Simulation summary

Task: estimate the PBEsol result for ScInAlGaN4 in No. 74 (biaxially strained by -0.8% in the (010) plane).
Answer: longest distance from In to its first shell of neighbours 2.291 Å and strain normal to the (010) plane 0.454 %